Computed values

According to RPBE, a (1 1 1)-oriented L12 AgPt3 surface (space group Pm-3m, No. 221) (thickness t = 9.1 Å) (remark: doubtful: it includes the strain energy of another functional's geometry) has a surface energy per unit area of 0.84 J m⁻².

According to MACE-MPA-0 (machine-learned potential), a (11-20)-oriented C2TaTi surface (space group R-3m, No. 166) (thickness t = 4.6 Å) has a surface energy per unit area of 3.23 J m⁻².

According to r²SCAN, a (0 1 0)-oriented Ag2AlCu surface (space group Cm, No. 8) (thickness t = 7.4 Å) has a surface energy per unit area of 1.31 J m⁻².

At the rigid-ion Morse (force field) level, a (1 0 0)-oriented ordered Sn0.5Ge0.5O2 surface (space group Cmmm, No. 65) (thickness t = 9.7 Å) shows a surface energy per unit area of 2.15 J m⁻².